DFT results

Compound & Space group & Theory & Remark & net spin moment [μB per atom] \\
\hline
MgAg$_3$ & R-3m & r2SCAN meta-GGA & - & 0.0 \\
Ta5V7O24 & Pm & r²SCAN+U & the magnetic order is undecided & 0.0 \\